gaseous MoF5(OH)⁺, doublet, cation of: pentafluoro(hydroxo)molybdenum by ωB97X-D3(BJ) -> widest angle at molybdenum between Mo–F and Mo–O bonds 179 degrees